[HSE06 on r2SCAN geometries] non-crystalline In-Zn oxide of metal composition In:Zn = 2:1, O atom (of a hydroxyl; neighbours Zn at 2.14 Å (which has 5 O), In at 2.17 Å (6 O), In at 2.22 Å (6 O); H at 0.980 Å; 0.98 Å from the defect) at interstitial H (charge +1; as a hydroxyl; nearest metals In at 2.6 Å, In at 2.6 Å, Zn at 2.7 Å, Zn at 2.8 Å and Zn at 3.0 Å) (remark: such values missed their lab check; a learned potential made the glass; includes a lasting rearrangement of the glass): quadrupole coupling C_Q of ¹⁷O = -5.32 MHz, field-gradient asymmetry η = 0.67
[HSE06 on r2SCAN geometries] a-In–Ga–Zn–O with cation ratio In:Ga:Zn = 2:1:2, O atom (bonded to 2 In and 1 Zn at 1.89 to 2.12 Å), quenched sample no. 1, free of defects (remark: such values missed their lab check; a learned potential made the glass): quadrupole coupling C_Q of ¹⁷O = 5.95 MHz
[LAK on r2SCAN geometries] a-In–Ga–Zn–O with cation ratio In:Ga:Zn = 1:4:1, O atom (bonded to 2 In and 1 Ga; 3.01 Å from the defect) at an O vacancy holding one H (charge +1; as H on metal; the missing O was bonded to 1 In and 2 Ga; nearest metals Zn at 2.0 Å, In at 2.3 Å, Ga at 2.7 Å, Ga at 3.1 Å and Ga at 3.4 Å) (remark: such values missed their lab check; a learned potential made the glass; includes a lasting rearrangement of the glass): quadrupole coupling C_Q of ¹⁷O = 5.10 MHz
[r2SCAN] non-crystalline Ga-Zn oxide of metal composition Ga:Zn = 1:2, O atom (bonded to 2 Ga and 1 Zn; 3.17 Å from the defect) at interstitial H (charge +1; as a hydroxyl; nearest metals Zn at 2.3 Å, Zn at 2.4 Å, Ga at 2.5 Å, Zn at 2.5 Å and Zn at 2.6 Å) (remark: such values missed their lab check; a learned potential made the glass): quadrupole coupling C_Q of ¹⁷O = 5.71 MHz, field-gradient asymmetry η = 0.23
[HSE06 on r2SCAN geometries] amorphous InGaZnO4 generated with a cooling rate of 3 K/ps, O atom (bonded to 2 Ga and 1 Zn; 2.76 Å from the defect) at an O vacancy holding one H (charge +1; as H on metal; the missing O was bonded to 2 In and 1 Ga; nearest metals Ga at 1.8 Å, In at 2.0 Å, In at 2.4 Å, Zn at 3.2 Å and Zn at 3.3 Å) (remark: such values missed their lab check; a learned potential made the glass): quadrupole coupling C_Q of ¹⁷O = 5.33 MHz
[r2SCAN] a-In–Ga–Zn–O with cation ratio In:Ga:Zn = 1:1:2, O atom (bonded to 2 In and 2 Zn; to 2 In and 1 Zn without the defect; 3.69 Å from the defect) at an O vacancy holding two H (charge +2; as one H on metal and a hydroxyl; the missing O was bonded to 2 In and 2 Zn; nearest metals In at 2.0 Å, Zn at 2.5 Å, In at 2.8 Å, Zn at 3.1 Å and Zn at 3.5 Å) (remark: such values missed their lab check; a learned potential made the glass): quadrupole coupling C_Q of ¹⁷O = 2.41 MHz, field-gradient asymmetry η = 0.78
[r2SCAN] a-In–Ga–Zn–O with cation ratio In:Ga:Zn = 5:1:6, O atom (bonded to 1 In and 3 Zn; 3.71 Å from the defect) at interstitial H (charge +1; as a hydroxyl; nearest metals In at 2.5 Å, In at 2.7 Å, In at 2.7 Å, Zn at 2.8 Å and Zn at 3.0 Å) (remark: such values missed their lab check; a learned potential made the glass): quadrupole coupling C_Q of ¹⁷O = -1.76 MHz, field-gradient asymmetry η = 0.41
[r2SCAN with semicore states] a-In–Ga–Zn–O with cation ratio In:Ga:Zn = 2:2:1, O atom (bonded to 1 In and 2 Ga at 1.85 to 2.15 Å), quenched sample no. 3, free of defects (remark: such values missed their lab check; a learned potential made the glass): quadrupole coupling C_Q of ¹⁷O = 4.11 MHz
[LAK on r2SCAN geometries] a-In–Ga–Zn–O with cation ratio In:Ga:Zn = 1:2:1, O atom (bonded to 1 Ga and 3 Zn; 2.78 Å from the defect) at interstitial H (charge -1; as H on metal; nearest metals Zn at 1.7 Å, In at 2.0 Å, In at 2.6 Å, Zn at 3.0 Å and Ga at 3.1 Å) (remark: such values missed their lab check; a learned potential made the glass; usually not the lowest form at this charge; the sign means little, as η is near 1): quadrupole coupling C_Q of ¹⁷O = 1.79 MHz
[LAK on r2SCAN geometries] non-crystalline In-Ga oxide of metal composition In:Ga = 1:1, O atom (bonded to 3 In and 1 Ga at 1.85 to 2.55 Å), quenched sample no. 1, free of defects (remark: such values missed their lab check; a learned potential made the glass): quadrupole coupling C_Q of ¹⁷O = 2.42 MHz
[HSE06 on r2SCAN geometries] a-In–Ga–Zn–O with cation ratio In:Ga:Zn = 4:2:3, O atom (bonded to 1 In, 2 Ga and 1 Zn; 2.98 Å from the defect) at an O vacancy (charge 0; the missing O was bonded to 2 In and 1 Ga; nearest metals Ga at 1.6 Å, In at 1.8 Å, In at 1.9 Å, In at 3.1 Å and Ga at 3.3 Å) (remark: such values missed their lab check; a learned potential made the glass): quadrupole coupling C_Q of ¹⁷O = -3.54 MHz
[r2SCAN] amorphous In-Ga-Zn oxide (In:Ga:Zn = 4:1:1), O atom (bonded to 4 In; 3.62 Å from the defect) at interstitial H (charge -1; as a hydroxyl; nearest metals In at 2.4 Å, Zn at 2.5 Å, In at 2.5 Å, In at 2.8 Å and In at 2.9 Å) (remark: such values missed their lab check; a learned potential made the glass; metals trap two of the electrons, and in HSE06 such forms are almost never as stable as charge +1; includes a lasting rearrangement of the glass): quadrupole coupling C_Q of ¹⁷O = 2.70 MHz, field-gradient asymmetry η = 0.66
[r2SCAN] Ga2O3 in the amorphous state, O atom (bonded to 3 Ga at 1.85 to 1.92 Å) (the lower in coupling of 2 such), quenched sample no. 4, free of defects (remark: such values missed their lab check; a learned potential made the glass): quadrupole coupling C_Q of ¹⁷O = 5.72 MHz, field-gradient asymmetry η = 0.27
[HSE06 on r2SCAN geometries] non-crystalline In-Zn oxide of metal composition In:Zn = 1:3, O atom (bonded to 4 Zn; 3.09 Å from the defect) at an O vacancy holding one H (charge -1; as H on metal; the missing O was bonded to 4 Zn; nearest metals Zn at 1.3 Å, Zn at 1.7 Å, Zn at 1.7 Å, Zn at 2.8 Å and In at 3.3 Å) (remark: such values missed their lab check; a learned potential made the glass; it may ionize in a larger cell; metals trap two of the electrons, and in HSE06 such forms are almost never as stable as charge +1; includes a lasting rearrangement of the glass): quadrupole coupling C_Q of ¹⁷O = 2.13 MHz
[r2SCAN with semicore states] a-In–Ga–Zn–O with cation ratio In:Ga:Zn = 2:1:1, O atom (bonded to 3 In and 1 Zn at 1.89 to 2.22 Å), quenched sample no. 5, free of defects (remark: such values missed their lab check; a learned potential made the glass): quadrupole coupling C_Q of ¹⁷O = 1.60 MHz
[HSE06 on r2SCAN geometries] non-crystalline In-Ga oxide of metal composition In:Ga = 1:2, O atom (bonded to 2 In and 2 Ga; 2.74 Å from the defect) at interstitial H (charge -1; as a hydroxyl; nearest metals Ga at 2.5 Å, In at 2.6 Å, Ga at 2.6 Å, In at 2.8 Å and Ga at 2.9 Å) (remark: such values missed their lab check; a learned potential made the glass; metals trap two of the electrons, and in HSE06 such forms are almost never as stable as charge +1; includes a lasting rearrangement of the glass): quadrupole coupling C_Q of ¹⁷O = 3.51 MHz
[r2SCAN with semicore states] non-crystalline In-Zn oxide of metal composition In:Zn = 1:2, O atom (bonded to 3 In and 1 Zn at 1.99 to 2.17 Å), quenched sample no. 1, free of defects (remark: such values missed their lab check; a learned potential made the glass): quadrupole coupling C_Q of ¹⁷O = 2.15 MHz
[HSE06 on r2SCAN geometries] a-In–Ga–Zn–O with cation ratio In:Ga:Zn = 1:3:6, O atom (bonded to 1 In and 2 Ga; 3.78 Å from the defect) at interstitial H (charge +1; as a hydroxyl; nearest metals Zn at 2.4 Å, Zn at 2.5 Å, Zn at 2.5 Å, Zn at 2.6 Å and Ga at 2.8 Å) (remark: such values missed their lab check; a learned potential made the glass): quadrupole coupling C_Q of ¹⁷O = 5.61 MHz
[LAK on r2SCAN geometries] a-In–Ga–Zn–O with cation ratio In:Ga:Zn = 2:3:1, O atom (bonded to 2 Ga and 1 Zn; 2.57 Å from the defect) at an O vacancy holding one H (charge -1; as H on metal; the missing O was bonded to 1 In, 2 Ga and 1 Zn; nearest metals Zn at 1.5 Å, Ga at 1.8 Å, Ga at 2.1 Å, Zn at 2.6 Å and In at 3.6 Å) (remark: such values missed their lab check; a learned potential made the glass; metals trap two of the electrons, and in HSE06 such forms are almost never as stable as charge +1; the sign means little, as η is near 1): quadrupole coupling C_Q of ¹⁷O = 2.99 MHz
[LAK on r2SCAN geometries] non-crystalline In-Zn oxide of metal composition In:Zn = 1:1, O atom (bonded to 3 In and 1 Zn; 2.43 Å from the defect) at an O vacancy holding one H (charge -1; as H on metal; the missing O was bonded to 3 In and 1 Zn; nearest metals In at 1.7 Å, In at 2.3 Å, In at 2.5 Å, In at 2.5 Å and Zn at 3.5 Å) (remark: such values missed their lab check; a learned potential made the glass; it may ionize in a larger cell; metals trap two of the electrons, and in HSE06 such forms are almost never as stable as charge +1): quadrupole coupling C_Q of ¹⁷O = -1.32 MHz
[r2SCAN with semicore states] non-crystalline In-Ga oxide of metal composition In:Ga = 3:1, O atom (bonded to 3 In at 2.07 to 2.13 Å), quenched sample no. 2, free of defects (remark: such values missed their lab check; a learned potential made the glass): quadrupole coupling C_Q of ¹⁷O = 5.96 MHz
[LAK on r2SCAN geometries] non-crystalline Ga-Zn oxide of metal composition Ga:Zn = 1:1, O atom (bonded to 1 Ga and 2 Zn at 1.83 to 1.97 Å), quenched sample no. 2, free of defects (remark: such values missed their lab check; a learned potential made the glass): quadrupole coupling C_Q of ¹⁷O = 4.17 MHz
[r2SCAN] amorphous In-Zn oxide (In:Zn = 5:1), O atom (bonded to 1 In and 3 Zn at 1.98 to 2.22 Å), defect-free, quenched sample 2 (remark: such values missed their lab check; a learned potential made the glass): quadrupole coupling C_Q of ¹⁷O = -3.05 MHz, field-gradient asymmetry η = 0.39
[r2SCAN] amorphous In-Ga-Zn oxide (In:Ga:Zn = 1:3:2), O atom (bonded to 2 Ga and 1 Zn; 3.23 Å from the defect) at an O vacancy (charge 0; the missing O was bonded to 1 In, 1 Ga and 2 Zn; nearest metals Ga at 1.5 Å, Zn at 1.5 Å, Zn at 2.3 Å, In at 2.7 Å and Ga at 3.4 Å) (remark: such values missed their lab check; a learned potential made the glass): quadrupole coupling C_Q of ¹⁷O = 4.39 MHz, field-gradient asymmetry η = 0.49